Q: What does the study of a defect in HSE06 (on r2SCAN's structures) give for Sb vacancy in Th3Pt3Sb4 (I-43d)?
A: The HSE06 donor charge transition level below the conduction band minimum is 0.66 eV, the E$_{A}$ − E$_{VBM}$ of the defect (HSE06) is 0.86 eV and the HSE06 energy separation between the deepest defect level and the nearest band edge is 0.66 eV.

Task: estimate the r2SCAN result for CeCo2P2 (I4/mmm).
Answer: modulus of rigidity 109 GPa and Young's modulus of elasticity 258 GPa